r2SCAN+rVV10 predicts that MoCl5 adsorbed on a full inhibitor layer of (dimethylamino)trimethylsilane (bound by SiMe3(NMe2) + H* → SiC3H9* + C2H7N; 2.5 per nm²) on a-HfO$_{2}$ (6.7 OH/nm²) (1.19 nm² surface unit cell) (remark: not checked against measurements; one patch of a glass that a learned potential made) has a molecular E$_{ads}$, negative for exothermic adsorption of -0.74 eV. rev-vdW-DF2//r2SCAN+rVV10 gives the reaction O-H* + SiH3(NiPr2) → O-SiH2(NiPr2)* + H2 (SiH3(NiPr2) = (diisopropylamino)silane) on a-SiO$_{2}$ (4.1 OH/nm²) (1.45 nm² surface unit cell) (remark: r2SCAN+rVV10 missed its lab check on barriers; one patch of a glass that a learned potential made; the adsorbed and transition states count from slightly different forms of the surface; the slab has a lower form) an activation barrier relative to the adsorbed state of 1.51 eV. optB88-vdW//rev-vdW-DF2 gives atomic H adsorbed on Ir(111) precovered with 3.9 CH per nm² (1.03 nm² cell) (remark: the same calculation in rev-vdW-DF2 missed its lab check on clean surfaces) a formation energy E$_{f}$ with respect to gaseous H$_{2}$ of -0.40 eV and an adsorption energy relative to that on the clean surface (positive = destabilized) of 0.07 eV. r2SCAN on PBEsol geometries predicts that amorphous Ru2Al3 (melt-quenched) (remark: a learned potential made the glass) has an approximate Ru share of the PDOS at E$_{F}$ of 93 % and an approximate Al share of the PDOS at E$_{F}$ of 7 %. transition-state theory on r2SCAN+rVV10 (no better than guessing on published processes) predicts that the initial uptake of SiH2I2 after the inhibitor (dimethylamino)trimethylsilane (100 Pa; a layer with a one-molecule gap in each cell wherever it stays, which leaves SiOCH with none) on uncovered Cu(111) compared with a SiOCH surrogate, methylated amorphous SiO$_{2}$ carrying 2.8 Si-bound CH$_{3}$ and 1.4 OH per nm² (precursor pressure of 10 Pa) (remark: this method missed its lab check on sticking probabilities; first steps on ideal surfaces, not a film's selectivity; one patch of a glass that a learned potential made; the slab may have a lower form; this approach missed its lab check on selectivity; uptake on Cu(111) may be too high) has a decadic logarithm of the uptake rate ratio r(Cu(111))/r(SiOCH) at 250 °C of 9.4, a decadic logarithm of the uptake rate ratio r(Cu(111))/r(SiOCH) at 400 °C of 8.5 and a decadic logarithm of the uptake rate ratio r(Cu(111))/r(SiOCH) at 550 °C of 8.0. r2SCAN predicts that an H guest atom in an interstitial hole of the asymmetric 70° (10 $\bar{6}$ $\bar{4}$ 1)/(8 $\bar{6}$ $\bar{2}$ $\bar{9}$) grain boundary of A3 (hcp) Ru (ML-potential energy ranking 36 of 112 (1 = lowest energy), solute loading 0.99 atoms per nm²) has a minimum H-Ru distance of 1.91 angstrom, a q$_{Bader}$(H solute) of -0.23 e and a volume of the Voronoi polyhedron around the H solute of 7.3 Å^3. HSE06 (partly with r2SCAN force constants) + T-matrix and Boltzmann transport predicts that a P dopant on a Zn site in zinc indium gallium oxide (ZnInGaO$_{4}$) (space group R3m, no. 160) (ordered structure, +3 charge state, defect concentration 1×10²⁰ cm⁻³, electron-phonon scattering neglected) (remark: the same calculation in r2SCAN missed its lab check on dopants that give free carriers; the real, disordered material conducts heat much less well) has a mean inverse phonon lifetime at 0.5 THz from the defect mass difference alone of 0.0013 ns⁻¹, a mean inverse phonon lifetime at 1 THz from the defect mass difference alone of 0.021 ns⁻¹, a mean inverse phonon lifetime at 1.5 THz from the defect mass difference alone of 0.11 ns⁻¹, a mean inverse phonon lifetime at 2 THz from the defect mass difference alone of 0.39 ns⁻¹, a mean inverse phonon lifetime at 3 THz from the defect mass difference alone of 4.5 ns⁻¹ and a mean inverse phonon lifetime at 4 THz from the defect mass difference alone of 15 ns⁻¹. PBE0-D3(BJ)//ωB97X-D3(BJ) gives the gas-phase dissociation Co(MeCp)2 → Co(MeCp) + MeCp (remark: not checked against measurements) a BDE(0 K) of 3.59 eV. r2SCAN + T-matrix and Boltzmann transport gives B on As's site in zinc-blende AlAs (space group F-43m) (charge -2, no free-carrier scattering, 1e20 defects/cm³) (remark: this method missed its lab check on dopants that give free carriers) a mean inverse phonon lifetime at 0.5 THz from the defect mass difference alone of 0.011 ns⁻¹, a mean inverse phonon lifetime at 1 THz from the defect mass difference alone of 0.18 ns⁻¹, a mean inverse phonon lifetime at 1.5 THz from the defect mass difference alone of 0.92 ns⁻¹, a mean inverse phonon lifetime at 2 THz from the defect mass difference alone of 3.1 ns⁻¹, a mean inverse phonon lifetime at 3 THz from the defect mass difference alone of 20 ns⁻¹ and a mean inverse phonon lifetime at 4 THz from the defect mass difference alone of 63 ns⁻¹. r2SCAN+rVV10 on rev-vdW-DF2 geometries gives an ordered monolayer of the alkyne C8H6 (R-C≡CH → RCC* + ½ H2, R = phenyl) on clean Mo(110) (surface density 3.58 molecules per nm², 1 in each cell) (remark: not checked against measurements) a grafting energy per molecule from the vapour onto the ungrafted surface (favourable when negative) of -4.06 eV and a bare-substrate work function of 4.76 eV. r2SCAN+rVV10//rev-vdW-DF2 gives the elementary step CH$_{3}$OH* + F* → CH$_{3}$O* + HF* on W(110) (remark: not checked against measurements) a ΔE$_{r}$ (each adsorbed species calculated separately) of 0.14 eV. r2SCAN+rVV10//rev-vdW-DF2 predicts that layer of I adatoms on the Si-terminated (111) surface of C54-phase TiSi$_{2}$ (1.36 nm² surface supercell) (remark: not checked against measurements) has an average formation energy per adsorbate with respect to I2 gas, 0.7 adsorbates/nm² of -1.41 eV, an average formation energy per adsorbate with respect to I2 gas, 2.2 adsorbates/nm² of -1.39 eV, an average formation energy per adsorbate with respect to I2 gas, 3.7 adsorbates/nm² of -1.43 eV, an average formation energy per adsorbate with respect to I2 gas, 4.4 adsorbates/nm² of -1.43 eV, an average formation energy per adsorbate with respect to I2 gas, 5.1 adsorbates/nm² of -1.34 eV and an average formation energy per adsorbate with respect to I2 gas, 5.9 adsorbates/nm² of -1.30 eV. LAK ΔSCF on r2SCAN geometries predicts that a Ga atom (neighbours O at 1.84, 1.85, 1.89, 1.95 and 2.28 Å; nearest metal Ga at 2.90 Å; 2.37 Å from the defect) at interstitial H (charge +1; as a hydroxyl; nearest metals Ga at 2.4 Å, Zn at 2.5 Å, Zn at 2.5 Å, Ga at 2.7 Å and Ga at 2.8 Å) in amorphous Ga-Zn-O with Ga:Zn = 2:1 (remark: not checked against measurements; a learned potential made the glass; without the cell's charged background, about 0.2 eV higher per unit of positive charge) has a Ga 2p BE shift vs. mean Ga BE of the defect-free film of 0.72 eV. ωB97M-V//ωB97X-D3(BJ) predicts that the gas-phase dissociative ionization e⁻ + SiH2FCl → SiH2F + Cl⁺ + 2 e⁻ (remark: not checked against measurements) has an E$_{th}$ (thermochemical, 0 K) of 17.94 eV. r2SCAN+rVV10 predicts that a single W adatom on Cu(100) with 0.25 ML Sn substituted into the top layer (remark: this method missed its lab check on metal adatoms; the adatom is metastable, as it's lower once it enters or rearranges the surface; the added element's arrangement is assumed) has an adatom binding energy relative to the free atom (negative = bound) of -3.141 eV. rev-vdW-DF2 gives the reaction SiH2I2* → SiHI2* + H* on Si-terminated MnP-type RhSi(011) (axes b < a < c) (remark: this method missed its lab check; it probably has a faster way to split; the saddle is mainly another motion than the bond's breaking) an activation energy from the adsorbed reactant of 0.04 eV and an apparent activation barrier, referenced to the gas-phase reactant of -0.73 eV. rev-vdW-DF2 predicts that In adatom on a freestanding 1T-phase SnS$_{2}$ monolayer has a thermodynamically stable charge state with the Fermi level at mid-gap of 1 e. r2SCAN gives a Hf vacancy defect in hafnium silicide (HfSi) (space group Pnma, no. 62) (remark: this method missed its lab check on diffusion in compounds) a migration barrier along b of 3.42 eV and a b-axis diffusion activation energy, E$_{f}$ + E$_{m}$, stoichiometric crystal at 300 °C of 5.67 eV. PBEsol predicts that wurtzite ZnO (unstressed) (remark: not checked against measurements; the wurtzite cell's phonons weren't tested) has an energy relative to the rock-salt phase of -226.9 meV per formula unit. LDA on r2SCAN+rVV10 geometries predicts that Al_Hf–V_O pair at the 180° (100) DW in polar o-phase HfO$_{2}$ (Pca2_1) (with the tetragonal pattern reversed and the polar layers in register, charge +1, defect at (0, 0, 0) and (0.25, -0.25, -0.25) of the non-polar parent's cell, 3-fold O site, one defect per 51 Å² of wall, wall moving with oxygen crossing the cation plane) (remark: not checked against measurements) has a DW migration barrier, defect-free, same wall area of 0.124 eV. r2SCAN gives asymmetric Σ3 (7 7 $\bar{1}$1)/($\bar{5}$ $\bar{5}$ 13) tilt boundary about [1$\bar{1}$0] in face-centred cubic aluminum (remark: not checked against measurements) an ideal work of separation of 1.64 J m⁻². HSE06 on r2SCAN geometries predicts that a Zn atom (bonded to 4 O; 2.53 Å from the defect) at interstitial H (charge -1; as a hydroxyl; nearest metals In at 2.5 Å, Zn at 2.5 Å, In at 2.6 Å, In at 2.6 Å and Zn at 2.7 Å) in a-In–Ga–Zn–O with cation ratio In:Ga:Zn = 2:1:1 (remark: such values missed their lab check; a learned potential made the glass; metals trap two of the electrons, and in HSE06 such forms are almost never as stable as charge +1) has a ⁶⁷Zn NQCC (C_Q) of 22.5 MHz. r2SCAN-D4/SMD//B3LYP-D4 with no outer waters predicts that the aqueous half-reaction [MoOF4(OH)]²⁻ + H⁺ + e⁻ ⇌ [MoF4(OH)2]²⁻ (remark: the same calculation in ωB97M-V/SMD missed its lab check; the method's mean absolute error on like measurements is 0.26 V) has a standard reduction potential E° versus the standard hydrogen electrode of -0.60 V. optB88-vdW//r2SCAN+rVV10 predicts that the reaction O-[C4H12NSi]* + HfCl4 → O-HfCl3* + [C4H12NSi]Cl at a full inhibitor layer of bis(dimethylamino)dimethylsilane (bound by SiMe2(NMe2)2 + H* → SiC4H12N* + C2H7N; 3.1 per nm²), less one molecule per cell, on amorphous Ta2O5 with 4.7 OH per nm² (1.27 nm² cell) (remark: not checked against measurements; one patch of a glass that a learned potential made; other bonds change too; the slab has a lower form) has a ΔE$_{r}$ for non-interacting reactants going to non-interacting products of -0.67 eV.